DFT results

Q: What does hybrid DFT (HSE06) give for Rb2LiTiF6 [Immm, No. 71]?
A: The theoretical energy gap is 3.22 eV.

Task: estimate the r2SCAN+rVV10 shifted to the HSE06 gap result for NaCaNpBr6 [P-31c].
Answer: long-wavelength limit of the optical refractive index n∞ 1.76, optical dielectric constant 3.10, index of refraction at 589 nm 1.79, long-wavelength birefringence 0.041, Δn(589 nm) 0.047 and Abbe value 35

Q: What does DFT (r2SCAN) give for Ba3Ag4Au2 [C2/m, No. 12]?
A: The imaginary part of the interband dielectric function at 0.5 eV is 30, the imaginary part of the interband dielectric function at 0.75 eV is 24, the imaginary part of the interband dielectric function at 1 eV is 13, the imaginary part of the interband dielectric function at 1.25 eV is 15, the imaginary part of the interband dielectric function at 1.5 eV is 19 and the imaginary part of the interband dielectric function at 2 eV is 13.

Q: What does r2SCAN shifted to the HSE06 gap give for Na2S [P63/mmc]?
A: The theoretical onset–gap separation (E_onset − E_gap) is 0.12 eV, the direct absorption edge (α = 10 μm⁻¹) is 4.21 eV, the absorption coefficient at 589 nm from direct transitions is 0.00 per μm and the maximum theoretical PV efficiency for a 0.5-micrometer-thick absorber (direct absorption only) is 5.8 %.